DFT results

We ran PBEsol on Hg4Ag5 [I4/mmm] and found that its density of states within about 0.4 eV of the Fermi level is 0.273 states/eV per atom. When monoclinic TaMo<sub>3</sub>Se<sub>8</sub> [Pm, #6] is calculated with optB88-vdW (remark: doubtful: the average over energy may be far from the value at the Fermi level itself, and can even change the other way), the density of states within about 0.4 eV of the Fermi level is 0.357 states/eV per atom. We ran MS-PBEl on a neutral Sn-on-Te antisite (next to 2 Hg, 1 Pb and 3 Sn) in Pb2Sn3HgTe6 [P-1] (36-atom cell) and found that its density of states within about 0.4 eV of the Fermi level is 0.298 states/eV per atom. When Sb substituting for Ta in Ta2NbN3 [P63/mmc] (1 in 16) is calculated with r²SCAN, the density of states within about 0.4 eV of the Fermi level is 0.271 states/eV per atom. When hexagonal Nb<sub>3</sub>Te<sub>4</sub> [P6<sub>3</sub>/m, #176] is calculated with PBEsol, the density of states within about 0.4 eV of the Fermi level is 0.433 states/eV per atom. We ran r2SCAN+D3(BJ)-ATM on a neutral N interstitial defect in cubic Mg<sub>7</sub>Au [Fm-3m, #225] (64-atom supercell) (remark: doubtful: the cell's symmetry or starting geometry may have kept it from a lower structure) and found that its density of states within about 0.4 eV of the Fermi level is 0.388 states/eV per atom. When a neutral vacancy on the Au sublattice (site 3 of 4) in trigonal Au<sub>3</sub>CuSn<sub>4</sub> [P-3m1, #164] (48-atom supercell) is calculated with SOGGA11, the density of states within about 0.4 eV of the Fermi level is 0.357 states/eV per atom. We ran r2SCAN-L on substitutional Hg on the Zn site (next to 8 Zn) in tetragonal YScZn<sub>6</sub> [P4/mmm, #123] (1 in every 24 substituted) and found that its density of states within about 0.4 eV of the Fermi level is 0.302 states/eV per atom. We ran HSE06 on substitutional Mg on the Ga site in Mo<sub>2</sub>GaC MAX phase (1 in every 8 substituted) and found that its density of states within about 0.4 eV of the Fermi level is 0.408 states/eV per atom. When Mn5Si3-type Nb<sub>5</sub>Si<sub>3</sub> is calculated with BLYP, the density of states within about 0.4 eV of the Fermi level is 0.727 states/eV per atom. We ran HSE06 on a neutral Sr-on-Mg antisite in SrMg2Ag2Sn2 [R-3m] (28-atom cell) and found that its density of states within about 0.4 eV of the Fermi level is 0.214 states/eV per atom. We ran PBEsol on cubic ScRhNi<sub>4</sub> [F-43m, #216] and found that its density of states within about 0.4 eV of the Fermi level is 1.562 states/eV per atom, its spin polarisation near the Fermi level is -23.75 % and its largest spin moment on one atom is 0.357 μB. When a neutral vacancy on the Pt sublattice in tetragonal Ti<sub>2</sub>RhPtCu<sub>2</sub>Al<sub>2</sub> [P-4m2, #115] (32-atom supercell) is calculated with r2SCAN+SOC, the density of states within about 0.4 eV of the Fermi level is 0.589 states/eV per atom. We ran r²SCAN on Ge substituting for Ti in MoSi2-type Ti2Pd [I4/mmm] (1 in 18) and found that its density of states within about 0.4 eV of the Fermi level is 0.736 states/eV per atom. We ran r2SCAN+rVV10 on a neutral vacancy on the Y sublattice in tetragonal Y<sub>2</sub>ScCu<sub>3</sub> [P4/mmm, #123] (24-atom supercell) and found that its density of states within about 0.4 eV of the Fermi level is 0.735 states/eV per atom. We ran PBEsol on tetragonal HfZr<sub>6</sub>In [P4/mmm, #123] and found that its density of states within about 0.4 eV of the Fermi level is 1.188 states/eV per atom.